First-principles data

## monoclinic hafnia in P2_1/c, no. 14, zirconium-nitrogen pair (Zr_Hf–N_i), charge state +1
r²SCAN results
mean Bader charge per atom for 2 O atoms lying 1.5 Å from the defect center: -0.94 e
Bader charge of one O atom 2.3 Å from the defect center: -1.34 e
Bader charge of one O atom 2.4 Å from the defect center: -1.35 e
Bader charge of one O atom 2.5 Å from the defect center: -1.30 e
Bader charge of one O atom 3.0 Å from the defect center: -1.35 e
O QTAIM charge (single atom, 3.1 Å from the defect centre, lower-valued of 2 site types there): -1.35 e

## low quartz (silica), magnesium-zirconium pair (Mg_Si–Zr_Si), charge state -2
r²SCAN results
Bader charge of one O atom 1.0 Å from the defect center: -1.27 e
Bader charge of one O atom 2.2 Å from the defect center: -1.59 e
Bader charge of one O atom 2.6 Å from the defect center: -1.49 e
Bader charge of one O atom 2.7 Å from the defect center: -1.58 e
Bader charge of one O atom 3.0 Å from the defect center: -1.48 e
Bader charge of one O atom 3.1 Å from the defect center: -1.58 e

## (0001) face of hexagonal-phase La2O3 after hydroxylation, with OH at an areal density of 10.0 nm⁻², O atom (bonded to H and C, and to La of the surface; donating an H bond to O) of intact adsorbed MeOH, 0.83 nm⁻² coverage
r2SCAN on r2SCAN+rVV10 geometries results
remark: one of several forms of this termination; the surface is metastable, as it has a lower form; a bond of the surface opens
initial-state Bader charge of O (no core hole): -1.27 e

## amorphous Al2O3 with a surface OH density of 7.2 nm⁻², surface O atom (bonded to 2 Al; 4.9 Å below the adsorbate-free surface's top heavy atom) beside reacted Mo(NtBu)2(NMe2)2 (turned into C12H31MoN4 (with H from the slab, on O)), 0.45 nm⁻² coverage
r2SCAN on r2SCAN+rVV10 geometries results
remark: one small patch, and a learned potential made the glass; the surface is metastable, as it has a lower form; other products may be lower
initial-state Bader charge of O (no core hole): -1.64 e
O Bader charge (core-hole state, incl. hole charge): -0.91 e

## H–Si(110) (one Si–H bond per top-layer atom), O atom (in HO4Ru; bonded to Ru, and to 2 Si of the surface) of reacted RuO4 (split into HO3Ru (with H from the slab, on Si) and O (on Si)), 0.80 nm⁻² coverage
r2SCAN on r2SCAN+rVV10 geometries results
remark: other products may be lower
initial-state Bader charge of O (no core hole): -1.62 e
O Bader charge (core-hole state, incl. hole charge): -0.97 e
increase in the adsorbate's Bader electron population with the core hole (an overestimate of the charge transfer): 0.38

## adsorbate-free Ge(100) with buckled Ge-Ge dimers in a p(2×2) arrangement, O atom (in CH3O; bonded to C, and to Ge of the surface) of the adsorbed product of the step MeOH → OMe* + H* (MeOH dissociates at a bond to H), 0.78 nm⁻² coverage
r2SCAN on r2SCAN+rVV10 geometries results
remark: the product may have lower forms
initial-state Bader charge of O (no core hole): -1.16 e
O Bader charge (core-hole state, incl. hole charge): -0.70 e
increase in the adsorbate's Bader electron population with the core hole (an overestimate of the charge transfer): 0.34

## zircon-type ZrSiO4, nitrogen-vacancy pair (N_O–V_O), charge +3, atom: O with 1 N at 1.56 Å, 1 Si at 1.72 Å and 1 Zr at 2.18 Å, 1.6 Å from the defect
r²SCAN results
ground-state partial charge on oxygen from Bader analysis: -1.09 e
Bader charge difference Δq of O (defective minus pristine crystal): 0.39 e

## Ir(111), with a quarter layer of O in fcc hollows (2×2), surface O atom (bonded to 3 Ir, and to Si of the adsorbate; 0.3 Å above the adsorbate-free surface's top heavy atom) beside intact adsorbed SiBr4, coverage 0.98 per nm²
r2SCAN on r2SCAN+rVV10 geometries results
remark: at best metastable, as a reacted form is lower
initial-state Bader charge of O (no core hole): -1.20 e
O Bader charge (core-hole state, incl. hole charge): -0.85 e

## HfZrO4 (HZO) in Pc, no. 7, aluminum-silicon pair (Al_Hf–Si_Hf), polar orthorhombic phase, Hf and Zr in alternate (001) planes, charge -1, atom: O with 1 Si at 1.66 Å, 1 Al at 1.88 Å and 1 Zr at 2.28 Å, 1.7 Å from the defect
r²SCAN results
ground-state partial charge on oxygen from Bader analysis: -1.58 e
Bader charge difference Δq of O (defective minus pristine crystal): -0.26 e

## NbN (niobium nitride) in P-6m2, no. 187, oxygen interstitial (O_i), lowest-energy site, O coordinated by 3 Nb and 6 N
r²SCAN results
Bader charge on O: -1.12 e
V_Bader(O): 7.3 Å^3

## β-Ga2O3 in C2/m, Be on Ga's site next to interstitial H, charge 0, on the Ga site with 4 O at 1.84 to 1.87 Å, atom: O with 1 H at 0.97 Å, 1 Be at 1.94 Å and 2 Ga at 2.08 Å, 1.0 Å from the defect
r²SCAN results
ground-state partial charge on oxygen from Bader analysis: -1.36 e
Bader charge difference Δq of O (defective minus pristine crystal): -0.06 e

## clean (010)-oriented NiSi surface (Pnma convention, b shorter than a and c), O atom (bonded to H and C, and to Si of the surface) of intact adsorbed tBuOH, 0.89 nm⁻² coverage
r2SCAN on r2SCAN+rVV10 geometries results
remark: the thin slab distorts; the surface is metastable, as it has a lower form
initial-state Bader charge of O (no core hole): -1.33 e
O Bader charge (core-hole state, incl. hole charge): -0.86 e
increase in the adsorbate's Bader electron population with the core hole (an overestimate of the charge transfer): 0.45

## Re (rhenium) in P6_3/mmc, no. 194, interstitial oxygen diffusion, rate-limiting transition state for 3D diffusion, O adjacent to 4 Re
r²SCAN results
Bader charge on O: -1.13 e
V_Bader(O): 7.5 Å^3

## bare Pt(111) slab, O atom (in CH2O; bonded to C, and to 2 Pt of the surface) of the adsorbed product of the step OMe* → H2C=O* + H* (earlier: OMe is adsorbed alone), 0.94 nm⁻² coverage
r2SCAN on r2SCAN+rVV10 geometries results
remark: the program warned about the relaxation's electronic state; the product may have lower forms
initial-state Bader charge of O (no core hole): -0.94 e
O Bader charge (core-hole state, incl. hole charge): -0.69 e
increase in the adsorbate's Bader electron population with the core hole (an overestimate of the charge transfer): 0.79